C1 Hf3 N1 (space group #160)
functional: PBEsol
shear modulus: 80 GPa
Young modulus: 211 GPa